rhombohedral lanthanum aluminate (R3̄c), Pd at an interstitial site
functional: HSE06
remark: a lower state may be missing; a further charge may be stable; this method missed its lab check
most positive thermodynamically stable charge state: 2 e
lowest value of q among the stable charge states: 0.00 e

HfSiO4 (I41/amd), interstitial As
functional: r²SCAN with HSE06 band edges
remark: a lower state may be missing; a further charge may be stable
most positive thermodynamically stable charge state: 5 e

zircon (ZrSiO₄), Mg at an interstitial site
functional: HSE06
remark: the carriers may be the host's own; a lower state may be missing; a further charge may be stable; this method missed its lab check
most positive thermodynamically stable charge state: 2 e
lowest value of q among the stable charge states: 0.00 e

tetragonal Al₂SbAs (P4̄m2), Hf-on-Al substitution, ordered phase of the alloy
functional: HSE06
remark: a further charge may be stable; this method missed its lab check
most positive thermodynamically stable charge state: 1 e
lowest value of q among the stable charge states: 0.00 e

monoclinic tungsten trioxide (P2₁/c), Re-on-W substitution
functional: DD-RSH-CAM
remark: a lower state may be missing; a further charge may be stable
most positive thermodynamically stable charge state: 1 e
lowest value of q among the stable charge states: -1 e

cubic Ga₃AlP₄ (P4̄3m), C-on-P substitution, ordered phase of the alloy
functional: r²SCAN with HSE06 band edges
remark: this method missed its lab check
most positive thermodynamically stable charge state: 0.00 e
lowest value of q among the stable charge states: -1 e

C-type dysprosium oxide, Au-on-Dy substitution, 24d site, 6-fold O coordination, mean distance 2.28 Å
functional: HSE06
remark: the carriers may be the host's own; a charge may not be stable; a further charge may be stable
most positive thermodynamically stable charge state: 2 e

alpha-As2Te3 (C2/m), Mn on As's site, on the 4i site with 6 Te neighbours at a mean 2.88 Å
functional: r²SCAN+rVV10 with HSE06 band edges
remark: this method missed its lab check
most positive thermodynamically stable charge state: 1 e
lowest value of q among the stable charge states: -1 e

MgZn7Se8 (F-43m), Rh on Mg's site, an ordered alloy
functional: HSE06
most positive thermodynamically stable charge state: 1 e
lowest value of q among the stable charge states: -1 e

rhombohedral barium titanate (R3m), Mg-on-Ti substitution
functional: HSE06
most positive thermodynamically stable charge state: 1 e
lowest value of q among the stable charge states: -2 e

cubic boron arsenide (F4̄3m), K-on-B substitution
functional: DD-RSH-CAM
remark: a charge may not be stable
most positive thermodynamically stable charge state: 2 e

α-molybdenum ditelluride, K at an interstitial site
functional: HSE06
remark: a lower state may be missing; this method missed its lab check
most positive thermodynamically stable charge state: 1 e
lowest value of q among the stable charge states: 0.00 e